Q: What does PBE0@PBE give for rhombohedral AlO₃Y (space group No. 167)?
A: The calculated bandgap energy is 7.77 eV.